Computed values

Q: What does HSE06 (partly with r²SCAN force constants) + T-matrix and Boltzmann transport give for Y on Si's site in 3C-SiC [F-43m] (charge -1, no free-carrier scattering, 1e20 defects/cm³) (remark: the same calculation in r2SCAN missed its lab check on dopants that give free carriers; the defect's scattering is probably a little low; may not be converged in the phonon mesh; from a small supercell, whose images affect the defect strongly)?
A: The lattice thermal conductivity κ_L at 300 K for a boundary mean free path of 20 nm is 30.9 W m⁻¹ K⁻¹, the lattice thermal conductivity κ_L at 300 K for a boundary mean free path of 100 nm is 67.1 W m⁻¹ K⁻¹ and the lattice thermal conductivity κ_L at 300 K for a boundary mean free path of 1000 nm is 104 W m⁻¹ K⁻¹.